1. substrate-free Hf0.5Zr0.5O2 film 6 cation layers thick, cut parallel to the (001) plane of the tetragonal P42/nmc crystal, orientation given in the axes of a 3.6 × 3.6 × 5.2 Å cell, Hf planes alternating with Zr planes, both faces clean: HSE06 on r²SCAN+rVV10 geometries (remark: not checked against measurements; the k-mesh can miss a band edge) depth of the bulk conduction band minimum below the mean vacuum level of the two faces 3.00 eV
2. (111) slab in vacuum with 5 cation layers cleaved from bulk cubic ZrO2 (space group P-43m), at +3% biaxial strain, bare, held to its symmetry: one-shot HSE06 on r²SCAN+rVV10 orbitals and geometries (remark: not checked against measurements; keeps its phase only while its symmetry is held; the k-mesh can miss a band edge) electron affinity χ of the positively poled surface, referenced to the bulk conduction band minimum 2.37 eV, electron affinity (EA) based on the bulk conduction band edge, on the face with negative polarisation charge 2.28 eV
3. freestanding (010)-oriented monoclinic HfO2 (P21/c) thin film with a thickness of 6 cation layers, pristine surfaces, ε_biaxial = +3%: r²SCAN+rVV10 (remark: not checked against measurements; the k-mesh can miss a band edge) depth of the bulk conduction band minimum below the mean vacuum level of the two faces 3.58 eV
4. free-standing α-Ga2O3(01-12) thin film (corundum, R-3c, 8 cation layers), indexing cell: 5.0 × 5.0 × 13.4 Å, adsorbates: none: r²SCAN+rVV10 (remark: not checked against measurements; the k-mesh can miss a band edge) depth of the bulk conduction band minimum below the mean vacuum level of the two faces 3.80 eV
5. anatase TiO2 (001) (bulk I41/amd, free-standing slab, 6 cation layers), pristine surfaces, ε_biaxial = -2%: HSE06 on r²SCAN+rVV10 geometries (remark: not checked against measurements; the k-mesh can miss a band edge) depth of the bulk conduction band minimum below the mean vacuum level of the two faces 4.22 eV
6. free-standing wz-GaN(10-10) (bulk space group P6_3mc, thickness of 6 cation layers), pristine surfaces, ε_biaxial = -2%: one-shot HSE06 on r²SCAN+rVV10 orbitals and geometries (remark: not checked against measurements; the k-mesh can miss a band edge) depth of the bulk conduction band minimum below the mean vacuum level of the two faces 3.26 eV
7. free-standing fluorite-type CeO2 (Fm-3m) nanosheet with (100) faces and 2 cation layers, before adsorption: HSE06 on r²SCAN+rVV10 geometries (remark: not checked against measurements; it may have no barrier to the lower form; only metastable; the k-mesh can miss a band edge) electron affinity Eea of the termination with the higher vacuum energy, using the bulk conduction band edge 3.77 eV, electron affinity from the bulk CBM at the surface with the lower vacuum level 3.72 eV
8. free-standing wz-ZnO(0001) (bulk space group P6_3mc, thickness of 4 cation layers), 2×2 cell, with 1 × (O²⁻ added on the positive face and O²⁻ taken off on the negative face) per 36 Å² cell: HSE06 on r²SCAN+rVV10 geometries (remark: not checked against measurements; the k-mesh can miss a band edge) electron affinity χ of the positively poled surface, referenced to the bulk conduction band minimum 5.09 eV, electron affinity (EA) based on the bulk conduction band edge, on the face with negative polarisation charge 5.05 eV
9. (001)-cut slab of alpha-PbO2-type SnO2 (Pbcn) with 7 cationic layers and vacuum on both sides, indexing cell: 4.7 × 5.7 × 5.2 Å, adsorbates: none: r²SCAN+rVV10 (remark: not checked against measurements; the k-mesh can miss a band edge) depth of the bulk conduction band minimum below the mean vacuum level of the two faces 6.30 eV
10. a free-standing (10-11) film of 8 cation layers cut from hexagonal (P-3m1) La2O3, indexed on a 3.9 × 3.9 × 6.1 Å cell, bare: one-shot HSE06 on r²SCAN+rVV10 orbitals and geometries (remark: not checked against measurements; the k-mesh can miss a band edge) depth of the bulk conduction band minimum below the mean vacuum level of the two faces -2.41 eV
11. a free-standing (001) film of 6 cation layers cut from θ (C2/m) Al2O3, indexed on a 11.8 × 2.9 × 5.6 Å cell, 2×1 cell, with 5 H2O taken up on each face per 34 Å² cell: r²SCAN+rVV10 (remark: not checked against measurements; some molecules are loosely bound and turn easily; sensitive to the arrangement of H; the k-mesh can miss a band edge) depth of the bulk conduction band minimum below the mean vacuum level of the two faces 0.86 eV